Calculated properties

Ti₃Ir₂NiInAl₂ (Amm2), (0 1 0) surface, 18.7-Å-thick slab
functional: r2SCAN+rVV10
surface energy: 3.04 J/m²

Sr₂AlO₄ (I4/mmm)
functional: MACE-MPA-0 (machine-learned potential)
energy of formation: -2.81 eV per atom

LaPtNi₄ (Cmmm)
functional: r2SCAN+rVV10
density of states within about 0.4 eV of the Fermi level: 0.835 states/eV per atom
spin polarisation near the Fermi level: -50.36 %
largest spin moment on one atom: 0.538 μB

Sc3TiN4 (Cmmm), neutral Sc vacancy (site 1 of 2), 32-atom cell
functional: HSE06
density of states within about 0.4 eV of the Fermi level: 0.092 states/eV per atom

ZrTaIr₂ (P4/mmm), Au dopant on an Ir site, sublattice concentration 1/16
functional: r2SCAN
lattice constant a: 2.984 Å
lattice constant c: 7.577 Å
mean distance from the doped site to its 12 nearest neighbours: 2.916 Å
change in volume per atom: 0.357 %

Pd2Ge3 (Pnma), (100) surface, 8.4 Å film
functional: HSE06
remark: doubtful: it includes the strain energy of another functional's geometry
surface energy: 1.50 J/m²

V₃Mo (Fm3̄m), Ti dopant on a Mo site, sublattice concentration 1/8
functional: HSE06
substitution energy: 0.48 eV

ScNiF5 (C2/c)
functional: DSH
remark: not the ground state
calculated widest gap near the Fermi level: 11.09 eV
calculated gap between filled and empty levels: 11.09 eV
largest spin moment on one atom: 1.865 μB

Au₃VSe₄ (P4̄3m), Cl dopant on a Se site, sublattice concentration 1/16
functional: r2SCAN
remark: doubtful: the run may have ended in a false, metastable or unconverged electronic or spin state
substitution energy: -0.31 eV

Cu₂AgInP₂O₈ (C2/m)
functional: HSE06
calculated band gap: 2.79 eV

HfTaSi2C4 (P3m1), (11-20) surface, 8.1 Å film
functional: rMS-RPBEl
work function: 3.18 eV

V₈Cr (I4/mmm), (1 0 0) surface, 17.7-Å-thick slab
functional: r2SCAN
mean distance to the nearest neighbour: 2.504 Å
distance between the film's outermost nuclei: 16.02 Å
shortest distance between two atoms: 2.406 Å

Sr₃IrN₃ (P6₃/m), (0001) surface, 10.5-Å-thick slab
functional: r2SCAN
density of states within about 0.2 eV of the Fermi level: 0.823 states/eV per atom

Hf₂Ta₂C₃N (Pmmm)
functional: HSEsol
density of states within about 0.4 eV of the Fermi level: 0.184 states/eV per atom

TiPd₂Au₄ (C2/m), Sc dopant on a Ti site, sublattice concentration 1/4
functional: PBEsol
density of states within about 0.4 eV of the Fermi level: 0.505 states/eV per atom

Ca₄Zn₂N₂BiSb (I4/mmm)
functional: PBEsol
density of states within about 0.4 eV of the Fermi level: 0.127 states/eV per atom
energy of mixing from Ca2ZnNSb and Ca2ZnNBi in the P4/mmm structure: 0.746 meV/atom
shear modulus (Hill average): 46.71 GPa
Young's modulus (Hill average): 114.2 GPa
Poisson's ratio (Hill average): 0.222
longitudinal speed of sound in a polycrystal: 4.905 km/s

AgSnCl₃ (R3̄), (0001) surface, 12.0-Å-thick slab
functional: HSE12s
ionization potential: 7.45 eV

CoPt₄ (I4/m), (1 1 0) surface, 4.3-Å-thick slab
functional: PBEsol+SOC
work function: 5.53 eV

Ni3GeSi2 (P21/m), neutral Ge vacancy, 24-atom cell, from the pure elements
functional: r2SCAN
defect formation energy: 0.87 eV

Fe₄PtNi (P2/m)
functional: mBEEF
net moment: 2.07 μB per atom

ordered Mg₀.₂Cd₀.₄Zn₀.₄S (Cm)
functional: GAM
mean electron mass: 0.21 electron masses

β-InSe, W dopant on a Se site, sublattice concentration 1/16
functional: r2SCAN+rVV10
calculated gap between filled and empty levels: 0.000 eV

Hf₅Mo₅Ge₆ (P321), Bi dopant on a Ge site (next to 2 Ge, 5 Hf and 4 Mo), sublattice concentration 1/12
functional: HSE06
remark: doubtful: the average over energy may be far from the value at the Fermi level itself, and can even change the other way
density of states within about 0.4 eV of the Fermi level: 0.487 states/eV per atom

CdZn₅S₅Se (Cm)
functional: WC
calculated widest gap near the Fermi level: 1.526 eV
calculated gap between filled and empty levels: 1.526 eV